Simulation summary

| Formula | expt. | Theory | Remark | Result |
|---|---|---|---|---|
| trigonal lanthanum oxide (0001)/potassium zinc fluoride (100) heterointerface | - | r2SCAN+rVV10 with HSE06 band edges | - | valence band offset ΔEv (positive if lower in KZnF₃) 1.72 eV; conduction band offset ΔEc (positive if lower in KZnF₃) 0.62 eV |
| cadmium tin phosphide (100)/magnesium germanium arsenide (100) heterointerface, coincidence cell 2 | - | r2SCAN+rVV10 with dielectric-dependent hybrid r2SCAN band edges | not checked against measurements | valence band offset ΔEv (positive if lower in MgGeAs₂) 0.02 eV; conduction band offset ΔEc (positive if lower in MgGeAs₂) -0.38 eV |
| R-3c Al2O3(01-12) on R-3m CdCN2(01-12) | - | r2SCAN+rVV10 with HSE06 band edges | - | valence band offset ΔEv (positive if lower in CdCN₂) -1.58 eV; conduction band offset ΔEc (positive if lower in CdCN₂) 3.02 eV |
| cubic zinc sulfide (100)/gallium phosphide (100) heterointerface, coincidence cell 2 | the interface of ZnS with GaP: valence band offset 0.83 eV (GaP's edge is the higher) | r2SCAN+rVV10 with HSE06 band edges | - | valence band offset ΔEv (positive if lower in GaP) -0.69 eV |
| rhombohedral alumina(0001)/rhombohedral molybdenum disulfide (0001) heterointerface | - | r2SCAN+rVV10 with HSE06 band edges | - | valence band offset ΔEv (positive if lower in MoS₂) -1.64 eV; conduction band offset ΔEc (positive if lower in MoS₂) 5.14 eV |
| P63mc CdS(10-10) on P21/c SrNb2O6(101) | - | r2SCAN+rVV10 with HSE06 band edges | - | valence band offset ΔEv (positive if lower in SrNb₂O₆) 1.90 eV; conduction band offset ΔEc (positive if lower in SrNb₂O₆) -0.42 eV |
| I-42d AgAlS2(101) on I-42d MgGeP2(101), fit 2 | - | r2SCAN+rVV10 with dielectric-dependent hybrid r2SCAN band edges | this method missed its lab check | valence band offset ΔEv (positive if lower in MgGeP₂) -0.65 eV; conduction band offset ΔEc (positive if lower in MgGeP₂) 0.89 eV |
| RbNdSe₂(10-11)/aluminum fluoride (11-20) heterointerface | - | r2SCAN+rVV10 with HSE06 band edges | 4f levels left out | valence band offset ΔEv (positive if lower in AlF₃) 6.43 eV; conduction band offset ΔEc (positive if lower in AlF₃) -1.81 eV |
| yttrium oxyfluoride (0001)/tungsten diselenide (0001) heterointerface | - | r2SCAN+rVV10 with HSE06 band edges | - | valence band offset ΔEv (positive if lower in WSe₂) -2.43 eV; conduction band offset ΔEc (positive if lower in WSe₂) 2.82 eV |
| arsenic telluride (001)/gallium(II) sulfide (0001) heterointerface | - | r2SCAN+rVV10 with HSE06 band edges | - | valence band offset ΔEv (positive if lower in GaS) 1.21 eV; conduction band offset ΔEc (positive if lower in GaS) -0.40 eV |
| hexagonal copper aluminum oxide (11-20)/tin dioxide (101) heterointerface | - | r2SCAN+rVV10 with HSE06 band edges | - | valence band offset ΔEv (positive if lower in SnO₂) 2.09 eV; conduction band offset ΔEc (positive if lower in SnO₂) 2.74 eV |
| zinc selenide (111)A/SrIn₂P₂(0001) heterointerface | - | r2SCAN+rVV10 with HSE06 band edges | - | valence band offset ΔEv (positive if lower in SrIn₂P₂) -1.25 eV; conduction band offset ΔEc (positive if lower in SrIn₂P₂) 0.09 eV |